DFT results

At the LDA on r2SCAN+rVV10 geometries level, a free-standing (110) film of 6 cation layers cut from rutile (P42/mnm) TiO2 (2×1 cell, bare, doped with 2 In for Ti and 1 O vacancy per 38 Å² cell, dopants in the second cation layer) (remark: not checked against measurements) shows a solution energy (taking up bixbyite In2O3 and giving off rutile TiO2) of 1.126 eV per In and a change in vacuum-level discontinuity on dopant incorporation (surface near the dopants minus remote surface) of -0.26 eV.